Computed values

Calculations on gaseous SbO2 (name: antimony dioxide) with r2SCAN-D4//ωB97X-D3(BJ) (remark: not checked against measurements; this method's vertical and adiabatic electronic energies are in an impossible order, so at least one is poor) yield an EA_ad of 3.38 eV and a vertical detachment energy of the anion of 3.27 eV. Calculations on SiH<sub>2</sub>Cl<sub>2</sub>* → SiH<sub>2</sub>Cl* + Cl* on the Si-terminated NiSi<sub>2</sub>(111) surface with 7.8 CO/nm² preadsorbed (surface cell area 1.15 nm²) with harmonic transition-state theory on rev-vdW-DF2 (remark: this method missed its lab check on clean surfaces' barriers; the layer has a lower arrangement that the search missed; counts from the reactant's rearranged layer; the top may be too high, as its layer is in a higher form than the reactant's; the layer is metastable) yield a log10(reaction probability per collision from the gas) at 300 °C, site blocking by the layer ignored of -6.9. With r2SCAN molecular dynamics, we obtain for the recoil ejection of Ti from the surface of initially bare TiN(100), with N replaced by 3 F at 1.4 per nm² (θ = 0° kick along the outward normal to Ti, 9.235 eV, anchored by 4 Ti-N and 1 Ti-F bonds, 2.04 Å below the highest atom, 0.71 nm² cell, 0 K, single trajectory) a peak magnitude of the restoring force acting on the Ti recoil of 3.44 eV/Å, an upward displacement of the Ti atom at maximum force of 1.60 Å, an off-normal flight angle at the point of Ti escape of 27 degrees, a surface-parallel component of the Ti kinetic energy at escape of 0.15 eV, a kinetic energy of the substrate when Ti clears the surface of 1.00 eV and a max. displacement in the slab as the Ti gets clear of 0.25 Å. With PBEsol on HSE06 geometries, we obtain for the complex formed by Hf substituting for In and F in an interstitial position in bixbyite In<sub>2</sub>O<sub>3</sub> (Ia-3) (charge +1, spin 1/2, on the In site with 6 O at a mean 2.19 Å, about C1 symmetry, nucleus: O with 4 In at 2.13 to 2.23 Å, 2.62 Å from the atom with the most spin) (remark: a lower, rearranged state exists) an isotropic ¹⁷O HFCC of -7.99 MHz, an anisotropic ¹⁷O hyperfine coupling constant b (A∥ = a + 2b) of -20.6 MHz, an e²qQ/h for ¹⁷O of -0.62 MHz and a spin density integrated over the atom's Voronoi cell of 0.128 electrons.